Within hybrid DFT (HSE06), HfNb (space group Fd-3m) is found to have a lowest optical phonon frequency at Γ (imaginary shown as negative) of -112.4 cm-1.